Simulation summary

r2SCANh gives Mg16OSe8S7 (#121) a theoretical electronic band gap Eg with SOC included of 3.47 eV, a D_calc of 2.79 g/cm³ and a formation energy ΔEcp relative to the most competing phases of 64 meV atom⁻¹.
r2SCANh gives InGa24Al7N32 (P1) a theoretical electronic band gap Eg with SOC included of 3.50 eV, a D_calc of 5.62 g/cm³ and a formation energy ΔEcp relative to the most competing phases of 9 meV atom⁻¹.
HSE06 hybrid DFT gives Ba4CaZr5O15 (#123) a theoretical electronic band gap Eg with SOC included of 4.63 eV.
HSEsol predicts that CaHg16Be15Te32 (#82) has a theoretical electronic band gap Eg with SOC included of 1.52 eV, a D_calc of 6.98 g/cm³ and a formation energy ΔEcp relative to the most competing phases of 41 meV atom⁻¹.
r2SCANh predicts that Mg16TiGe7Si8N32 (Cm) has a theoretical electronic band gap Eg with SOC included of 3.99 eV, a D_calc of 3.79 g/cm³ and a formation energy ΔEcp relative to the most competing phases of 62 meV atom⁻¹.
r2SCAN+U predicts that MgMn2Mo3O12 (P2/c) has a theoretical electronic band gap Eg with SOC included of 1.74 eV.
r2SCANh gives Zn16GeSi7O32 (I-4) a theoretical electronic band gap Eg with SOC included of 4.27 eV, a D_calc of 4.78 g/cm³ and a formation energy ΔEcp relative to the most competing phases of 17 meV atom⁻¹.
r2SCANh gives Cu2Mg28GaAlO32 (#65) a theoretical electronic band gap Eg with SOC included of 2.05 eV, a D_calc of 3.97 g/cm³ and a formation energy ΔEcp relative to the most competing phases of 52 meV atom⁻¹.
HSEsol gives Ag8Mg16Al7SbTe32 (#121) a theoretical electronic band gap Eg with SOC included of 1.67 eV, a D_calc of 4.60 g/cm³ and a formation energy ΔEcp relative to the most competing phases of 21 meV atom⁻¹.
HSE06 hybrid DFT predicts that LuBi3Cu4W8O32 (#2) has a theoretical electronic band gap Eg with SOC included of 2.06 eV, a D_calc of 7.92 g/cm³ and a formation energy ΔEcp relative to the most competing phases of 26 meV atom⁻¹.
r2SCANh predicts that YBi23Ge2O40 (#1) has a theoretical electronic band gap Eg with SOC included of 3.36 eV, a D_calc of 8.98 g/cm³ and a formation energy ΔEcp relative to the most competing phases of 12 meV atom⁻¹.
HSEsol gives Mg8Ga16Te16Se15S (P1) a theoretical electronic band gap Eg with SOC included of 2.18 eV, a D_calc of 4.83 g/cm³ and a formation energy ΔEcp relative to the most competing phases of 35 meV atom⁻¹.
r2SCAN+U predicts that Ba8SrCa7Mo8F56 (P1) has a theoretical electronic band gap Eg with SOC included of 4.83 eV.
HSE06 hybrid DFT predicts that strontium peroxide (#71) has a theoretical electronic band gap Eg with SOC included of 4.25 eV.
HSE06+D3 gives ScGa35Se36 (#156) a theoretical electronic band gap Eg with SOC included of 1.63 eV, a D_calc of 5.17 g/cm³ and a formation energy ΔEcp relative to the most competing phases of 30 meV atom⁻¹.
r2SCANh predicts that Cu16Cd7GeSi8Se24S8 (#8) has a theoretical electronic band gap Eg with SOC included of 1.68 eV, a D_calc of 5.13 g/cm³ and a formation energy ΔEcp relative to the most competing phases of 18 meV atom⁻¹.
HSE06 hybrid DFT predicts that Ca16Bi31SbO64 (#8) has a theoretical electronic band gap Eg with SOC included of 2.68 eV.
HSE06 hybrid DFT gives Ag4GaIr3(SO4)8 (#12) a theoretical electronic band gap Eg with SOC included of 3.64 eV, a D_calc of 4.85 g/cm³ and a formation energy ΔEcp relative to the most competing phases of 0 meV atom⁻¹.
r2SCANh predicts that Zn15BeTa8N24 (#1) has a theoretical electronic band gap Eg with SOC included of 3.44 eV, a D_calc of 7.75 g/cm³ and a formation energy ΔEcp relative to the most competing phases of 13 meV atom⁻¹.
r2SCANh gives CaZn15Nb8N24 (P1) a theoretical electronic band gap Eg with SOC included of 3.09 eV, a D_calc of 5.70 g/cm³ and a formation energy ΔEcp relative to the most competing phases of 12 meV atom⁻¹.
HSE06 hybrid DFT gives Y4Cu4W7O28(SO4) (#1) a theoretical electronic band gap Eg with SOC included of 2.69 eV, a D_calc of 6.79 g/cm³ and a formation energy ΔEcp relative to the most competing phases of 81 meV atom⁻¹.
HSEsol gives CdZn15Be16Te32 (#119) a theoretical electronic band gap Eg with SOC included of 2.08 eV, a D_calc of 5.52 g/cm³ and a formation energy ΔEcp relative to the most competing phases of 26 meV atom⁻¹.
HSEsol gives BaHg3Cd8S12 (P1) a theoretical electronic band gap Eg with SOC included of 1.63 eV, a D_calc of 5.43 g/cm³ and a formation energy ΔEcp relative to the most competing phases of 54 meV atom⁻¹.
HSE06 hybrid DFT gives Ba15PbCu32O32 (#119) a theoretical electronic band gap Eg with SOC included of 2.59 eV, a D_calc of 6.01 g/cm³ and a formation energy ΔEcp relative to the most competing phases of 6 meV atom⁻¹.